r2SCAN+rVV10 predicts that TeO2 in P2/c has an energy above the convex hull of competing phases of 59 meV/atom.
DFT (r2SCAN) gives CoScTe in F-43m a ρ_calc of 7.07 g/cm^3, an energy above the convex hull of competing phases of 148 meV/atom and an energy of cohesion of 4.43 eV/atom.